DFT results

Task: estimate the rVV10 result for a sheet of YFBr2 (space group Immm) (3 layers).
Answer: electron affinity 4.04 eV

Task: estimate the PBEsol result for a (010)-oriented ordered K0.5Li0.5Br surface (space group Cmcm, No. 63) (14.5 Å film).
Answer: electron affinity 2.55 eV

Q: What does PBEsol+D3(BJ) give for a sheet of MgTe (space group R-3m, No. 166) (1 layer)?
A: The electron affinity is 3.21 eV.

Task: estimate the HSE12 result for a (010)-oriented ordered Mg0.5Cd0.5S0.5Se0.5 surface (space group Pm, No. 6) (14.6 Å film).
Answer: electron affinity 3.61 eV